Calculated properties

cubic bismuth titanium aluminum oxide Bi2TiAlO6 (space group Fm-3m), under 6 GPa pressure by DFT-r2SCAN (remark: doubtful) -> DOS near EF (about ±0.2 eV) 0.337 states/eV per atom